{"compound": "SnGe3Si", "space_group": "Imm2", "method": "PET-OMAD-S (machine-learned potential)", "formation energy per atom [eV/atom]": 0.05}
{"compound": "La2SbTe", "space_group": "P4/mmm", "method": "WC", "formation energy per atom [eV/atom]": -1.47}
{"compound": "BaSrH3Br", "space_group": "C2/m", "method": "optPBE-vdW", "formation energy per atom [eV/atom]": -1.14}
{"compound": "Rb2Ca2H4ClF", "space_group": "I4/mmm", "method": "PET-MAD-S 1.6 (machine-learned potential)", "formation energy per atom [eV/atom]": -1.35}
{"compound": "LuAg2In", "space_group": "Fm-3m", "method": "HSE06", "remark": "doubtful: it includes the strain energy of another functional's geometry", "formation energy per atom [eV/atom]": -0.37}
{"compound": "Na2MnGeS4", "space_group": "I-4", "method": "PBEsol", "formation energy per atom [eV/atom]": -0.76}
{"compound": "As3P", "space_group": "P-3m1", "method": "r2SCAN+D3(BJ)", "formation energy per atom [eV/atom]": 0.04}
{"compound": "TaAu", "space_group": "P4/nmm", "method": "LDA", "formation energy per atom [eV/atom]": -0.10}
{"compound": "Sr2ZrTiO6", "space_group": "Pm", "method": "PBEsol", "formation energy per atom [eV/atom]": -3.21}
{"compound": "HgZn7S7Se", "space_group": "P3m1", "method": "optB88-vdW", "remark": "doubtful: it includes the strain energy of another functional's geometry", "formation energy per atom [eV/atom]": -0.86}
{"compound": "ScTa2Al4", "space_group": "I4/mmm", "method": "HSE06", "formation energy per atom [eV/atom]": -0.42}
{"compound": "Na2AlInH8", "space_group": "Amm2", "method": "r2SCAN+D3(BJ)-ATM", "formation energy per atom [eV/atom]": -0.12}